First-principles data

We ran r2SCAN on SnAuPd₃Ag (space group P1) (remark: doubtful) and found that its ΔE_mix vs. C2 Ag₄AuSn and C2 Pd₄AuSn is -32.33 meV per atom.